Computed values

[r2SCAN+rVV10] CsCl-type MnPd, -2% biaxial strain parallel to (110) (remark: not the ground state): density of states within about 0.2 eV of the Fermi level = 0.455 states/eV per atom, spin polarisation near the Fermi level = -40.42 %, largest spin moment on one atom = 4.204 μB [measured: unstrained MnPd (CuAuI type, P4/mmm): ordered moment = 4.4 μB (for Mn, 298 K, neutron diffraction)]
[DFT-LDA] Mg2Si [P4/nmm]: density of states within about 0.2 eV of the Fermi level = 0.294 states/eV per atom
[r²SCAN] PdAl [P213], +2% biaxial strain in the (001) plane: density of states within about 0.2 eV of the Fermi level = 0.255 states/eV per atom, energy relative to the unstrained cell = 9.550 meV/atom, mean in-plane stress, positive in tension = 5.175 GPa
[GGA-PBEsol] trigonal Pd3AgCu2 [P-3m1], applied [11-20]–[0001] shear of +2.4%: density of states within about 0.2 eV of the Fermi level = 0.485 states/eV per atom, energy relative to the unstrained cell = 1.319 meV/atom, shear stress = 1.274 GPa
[r²SCAN] tetragonal HfCoGe2 [P4/nmm], +1.5% biaxial strain parallel to (110): density of states within about 0.2 eV of the Fermi level = 0.430 states/eV per atom, energy relative to the unstrained cell = 6.548 meV/atom, mean in-plane stress, positive in tension = 4.361 GPa
[GGA-PBEsol] monoclinic AuAsTe4 [C2/m], +1.5% uniaxial deformation along [100]: density of states within about 0.2 eV of the Fermi level = 0.503 states/eV per atom, energy relative to the unstrained cell = 0.707 meV/atom, uniaxial stress, positive in tension = 0.592 GPa
[AM05] hexagonal Ru6GeSi2 [P-6]: density of states within about 0.2 eV of the Fermi level = 0.740 states/eV per atom
[GGA-PBEsol] cubic TaMoCo4 [F-43m]: density of states within about 0.2 eV of the Fermi level = 1.707 states/eV per atom, shear modulus (Hill average) = 126.5 GPa, Young's modulus (Hill average) = 330.9 GPa, elastic constant C11 = 435.2 GPa, elastic constant C12 = 212.8 GPa, elastic constant C44 = 137.9 GPa
[GGA-PBEsol] rhombohedral Ga2Al3N3P2 [R3m], external pressure of 5 GPa: density of states within about 0.2 eV of the Fermi level = 0.115 states/eV per atom
[r²SCAN] LaAg2Si2 [I4/mmm]: density of states within about 0.2 eV of the Fermi level = 0.247 states/eV per atom, Drude plasma energy (mean over directions) = 4.284 eV, Drude plasma energy (in the basal plane) = 4.356 eV, Drude plasma energy (along c) = 4.135 eV, resistivity times mean free path, ρλ (mean over directions) = 20.87 10⁻¹⁶ Ω m², resistivity times mean free path, ρλ (in the basal plane) = 21.62 10⁻¹⁶ Ω m²
[BEEF-vdW] tetragonal VNbCN [P4/nmm]: density of states within about 0.2 eV of the Fermi level = 0.651 states/eV per atom
[GGA-PBEsol] Pd5SnGe [P4/mmm]: density of states within about 0.2 eV of the Fermi level = 0.166 states/eV per atom, shear modulus (Hill average) = 67.90 GPa, Young's modulus (Hill average) = 180.4 GPa, elastic constant C11 = 243.4 GPa, elastic constant C12 = 149.3 GPa, elastic constant C13 = 134.8 GPa
[r²SCAN] orthorhombic CoAl3 [Cmcm]: density of states within about 0.2 eV of the Fermi level = 0.425 states/eV per atom, shear modulus (Hill average) = 68.78 GPa, Young's modulus (Hill average) = 176.5 GPa, Poisson's ratio (Hill average) = 0.283, longitudinal speed of sound in a polycrystal = 7.240 km/s, transverse speed of sound in a polycrystal = 3.982 km/s
[r2SCAN+D3(BJ)-ATM] tetragonal InSb [I4_1/amd]: density of states within about 0.2 eV of the Fermi level = 0.493 states/eV per atom
[r2SCAN+SOC] tetragonal Mg4IrCu [I422], external pressure of 10 GPa: density of states within about 0.2 eV of the Fermi level = 0.190 states/eV per atom
[HSE12] cubic TiRuRhGe [F-43m], constrained to the MnRuRhGe lattice: density of states within about 0.2 eV of the Fermi level = 0.765 states/eV per atom, mean Fermi velocity = 2.585 10⁵ m/s
[optB88-vdW] tetragonal Nb2Pt [I4/mcm], constrained to the Nb2Co lattice: density of states within about 0.2 eV of the Fermi level = 0.976 states/eV per atom
[MS1] monoclinic SrRu2S4O2 [C2], -1% biaxial strain parallel to (001): density of states within about 0.2 eV of the Fermi level = 0.507 states/eV per atom
[GGA-PBEsol] orthorhombic SnCGeSi5 [Pmm2], applied [001]–[010] shear of +2.25%: density of states within about 0.2 eV of the Fermi level = 0.088 states/eV per atom, energy relative to the unstrained cell = 1.919 meV/atom, shear stress = 1.447 GPa
[GGA-PBEsol] orthorhombic GdNi4Sn [Cmmm]: density of states within about 0.2 eV of the Fermi level = 0.766 states/eV per atom, spin polarisation near the Fermi level = -0.23 %, shear modulus (Hill average) = 65.04 GPa, Young's modulus (Hill average) = 170.2 GPa, largest spin moment on one atom = 6.908 μB, Poisson's ratio (Hill average) = 0.309
[r²SCAN] NbRuIrCo [Pmmm], +1.6% biaxial strain in the (001) plane: density of states within about 0.2 eV of the Fermi level = 0.775 states/eV per atom, mean Fermi velocity = 4.256 10⁵ m/s, energy relative to the unstrained cell = 9.999 meV/atom, mean in-plane stress, positive in tension = 6.970 GPa
[vdW-DF-cx] orthorhombic PbSn [Pmna]: density of states within about 0.2 eV of the Fermi level = 0.201 states/eV per atom
[DFT-LDA] monoclinic ordered Zr0.25Ti0.75Si0.5Ge0.5 [Pm]: density of states within about 0.2 eV of the Fermi level = 0.398 states/eV per atom
[rSCAN] orthorhombic ZrPtPd2 [Cmcm]: density of states within about 0.2 eV of the Fermi level = 0.268 states/eV per atom